[DFT-r2SCAN] MoMgTe2Br2 [P3m1]: separation ΔE between the top valence band and the next lower band at the hole band edge = 1.69 eV, smallest splitting between the lowest and next conduction bands near the conduction band minimum = 1.02 eV, minimum splitting between the top two valence bands near the VBM = 0.85 eV, mean intralayer effective mass of holes with the r²SCAN functional = 0.71 mₑ
[DFT-r2SCAN] FeLi4Sb2 [P4/nmm]: separation ΔE between the top valence band and the next lower band at the hole band edge = 0.34 eV, smallest splitting between the lowest and next conduction bands near the conduction band minimum = 0.22 eV, minimum splitting between the top two valence bands near the VBM = 0.05 eV, energy separation between the CBM and the opposite-spin conduction band edge = 0.00 eV, absolute VBM offset between spin channels = 0.00 eV
[DFT-r2SCAN] magnesium orthostannate [Cmmm]: separation ΔE between the top valence band and the next lower band at the hole band edge = 0.96 eV, smallest splitting between the lowest and next conduction bands near the conduction band minimum = 3.48 eV, minimum splitting between the top two valence bands near the VBM = 0.24 eV
[r²SCAN+rVV10] CuLi4Cl5 [C2/c]: separation ΔE between the top valence band and the next lower band at the hole band edge = 0.61 eV, smallest splitting between the lowest and next conduction bands near the conduction band minimum = 1.77 eV, minimum splitting between the top two valence bands near the VBM = 0.51 eV, energy separation between the CBM and the opposite-spin conduction band edge = 0.00 eV, absolute VBM offset between spin channels = 0.00 eV
[r²SCAN+rVV10] Cd2Ga5As5I4 [Imm2]: separation ΔE between the top valence band and the next lower band at the hole band edge = 0.47 eV, smallest splitting between the lowest and next conduction bands near the conduction band minimum = 0.39 eV, minimum splitting between the top two valence bands near the VBM = 0.32 eV, mean in-plane effective mass of electrons me* = 0.11 mₑ
[r²SCAN+rVV10] In3P2SCl [Pmn21]: separation ΔE between the top valence band and the next lower band at the hole band edge = 0.28 eV, smallest splitting between the lowest and next conduction bands near the conduction band minimum = 0.73 eV, minimum splitting between the top two valence bands near the VBM = 0.19 eV, mean in-plane effective mass of electrons me* = 0.17 mₑ
[DFT-r2SCAN] CdMnCa2Sb2F2 [P-4m2]: separation ΔE between the top valence band and the next lower band at the hole band edge = 0.30 eV, smallest splitting between the lowest and next conduction bands near the conduction band minimum = 0.02 eV, minimum splitting between the top two valence bands near the VBM = 0.20 eV
[r²SCAN+rVV10] YSeBr [Pmmn]: separation ΔE between the top valence band and the next lower band at the hole band edge = 0.08 eV, smallest splitting between the lowest and next conduction bands near the conduction band minimum = 0.00 eV, minimum splitting between the top two valence bands near the VBM = 0.03 eV, energy separation between the CBM and the opposite-spin conduction band edge = 0.00 eV, absolute VBM offset between spin channels = 0.00 eV, hole effective mass averaged in the layer plane = 0.55 mₑ
[DFT-r2SCAN] SnNCl [Pmmn]: separation ΔE between the top valence band and the next lower band at the hole band edge = 1.28 eV, smallest splitting between the lowest and next conduction bands near the conduction band minimum = 1.17 eV, minimum splitting between the top two valence bands near the VBM = 0.14 eV, r2SCAN mean in-plane electron effective mass me* = 0.25 mₑ
[r²SCAN+rVV10] CrLiTeSe [R3m]: separation ΔE between the top valence band and the next lower band at the hole band edge = 0.00 eV, smallest splitting between the lowest and next conduction bands near the conduction band minimum = 0.53 eV, minimum splitting between the top two valence bands near the VBM = 0.00 eV
[DFT-r2SCAN] NbNS [Pmmn]: separation ΔE between the top valence band and the next lower band at the hole band edge = 0.37 eV, smallest splitting between the lowest and next conduction bands near the conduction band minimum = 0.17 eV, minimum splitting between the top two valence bands near the VBM = 0.28 eV, energy separation between the CBM and the opposite-spin conduction band edge = 0.00 eV, absolute VBM offset between spin channels = 0.00 eV, max(⟨me*⟩, ⟨mh*⟩) = 0.46 mₑ
[r²SCAN+rVV10] tetragonal perovskite SnTiO3: separation ΔE between the top valence band and the next lower band at the hole band edge = 3.00 eV, smallest splitting between the lowest and next conduction bands near the conduction band minimum = 0.92 eV, minimum splitting between the top two valence bands near the VBM = 3.00 eV